Computed values

compound & system & theory & remark & result \\
\hline
hydroxylated (101) face of α-cristobalite SiO$_2$ with 4.9 OH nm⁻² present as single silanols & band of the Hf-O stretch of OH bonded to Hf (mixed with the bend of OH bonded to Hf; 2 modes per cell) at the reacting site after the step Hf-O-H* + Zr(NMe2)4 → Hf-O-Zr(NMe2)3* + HNMe2 (earlier: HfCl4 binds at O-H and loses Cl as HCl, then H2O replaces the grafted group's Cl with OH, releasing HCl (three times)), simulation cell of 1.6 nm² & r2SCAN+rVV10 & the product may have lower forms & mean length of the stretching bonds 1.982 Å; Cartesian force constant between the bond's two atoms (along the bond) 18.3 eV/Å² \\
NH$_2$/NH-terminated β-Si$_3$N$_4$(0001) (6.0 NH$_2$ nm⁻², 6.0 NH nm⁻²) & band of the symmetric N-H stretch of weakly hydrogen-bonded NH2 bonded to Si (3 modes per cell) at the reacting site before the step N-H* + Mo(NtBu)2(NMe2)2 → N-Mo(NtBu)2(NMe2)* + HNMe2, simulation cell of 1.5 nm² & r2SCAN+rVV10 & - & mean length of the stretching bonds 1.011 Å; Cartesian force constant between the bond's two atoms (along the bond) 41.8 eV/Å²; hydrogen-bond length from H to N 2.24 Å \\
bare ruthenium (0001) substrate & band of the antisymmetric Pt-C stretch of CH3 bonded to Pt (2 modes per cell) at the reacting site after the step Pt(MeCp)Me3 → C9H15Pt* + H* (Pt(MeCp)Me3 dissociates at a C-H bond of the ring's methyl), simulation cell of 1.0 nm² & PBEsol & the product may have lower forms & mean length of the stretching bonds 2.035 Å \\
OH/H-terminated Si(100)-(2×1) (one of each per dimer, all OH on the same side of the dimer row) & band of the Mo-Cl stretch of Cl bonded to Mo (mixed with the skeletal bend at Mo bonded to Cl and three O; one mode per cell) at the reacting site before the step O-H* + O-MoO2Cl* → (O)2MoO2* + HCl (earlier: MoO2Cl2 binds at O-H and loses Cl as HCl), simulation cell of 1.2 nm² & PBEsol & another conformer than in r2SCAN+rVV10 & mean length of the stretching bonds 2.247 Å \\
clean (100) face of germanium with p(2×2)-ordered buckled dimers & band of the Ge-N stretch of N bonded to two C and Ge (one mode per cell) at the reacting site after the step Hf(NMe2)4 → Hf(NMe2)3* + NMe2*, simulation cell of 1.3 nm² & PBEsol & another conformer than in r2SCAN+rVV10; the product may have lower forms & mean length of the stretching bonds 1.884 Å \\
bare Ir(111) & band of the Ir-O stretch of O bonded to Ir and Mo (one mode per cell) at the reacting site after the step MoO2Cl* → MoO2* + Cl* (earlier: MoO2Cl2 dissociates at its bond to Cl), 1.0 nm² cell & PBEsol & the product may have lower forms & mean length of the stretching bonds 2.101 Å \\
HfO$_2$($\bar{1}$11) (monoclinic, clean surface) & band of the antisymmetric Hf-O stretch of O bonded to four Hf (mixed with the antisymmetric Hf-O stretch of O bonded to three Hf; one mode per cell) at the reacting site after the step HfCl4 → HfCl3* + Cl*, simulation cell of 1.3 nm² & r2SCAN+rVV10 & the product may have lower forms & mean length of the stretching bonds 2.230 Å; Cartesian force constant between the bond's two atoms (along the bond) 3.0 eV/Å² \\
bare (0001) surface of α-Al$_2$O$_3$ & band of the symmetric C-H stretch of CH3 bonded to Si (2 modes per cell) at the reacting site after the step SiMe3Cl → SiMe3* + Cl*, simulation cell of 1.4 nm² & PBEsol & other bonds also changed, which the equation doesn't show; the product may have lower forms & mean length of the stretching bonds 1.104 Å \\
a-InGaZnO$_4$ with 6.9 surface OH sites per nm² & band of the O-H stretch of OH bonded to Ga (one mode per cell) at the reacting site before the step O-H* + O-AlMe2* → (O)2AlMe* + CH4 (earlier: AlMe3 monomer binds at O-H and loses Me as CH4), simulation cell of 1.2 nm² & rev-vdW-DF2 & one small patch, and a learned potential made the glass & mean length of the stretching bonds 0.973 Å \\